According to MS-B86bl, ScCu2Ga3 (space group P6/mmm) has a formation energy of -0.35 eV/atom.
At the DFT (LDA) level, Sr2AlNbO6 (space group Fm-3m) shows a formation energy of -3.43 eV/atom.
According to hybrid DFT (HSE06), TaNi2 (space group Fd-3m) has a formation energy of -0.06 eV/atom.
According to rVV10, Lu5N4 (space group R-3m) has a formation energy of -1.64 eV/atom.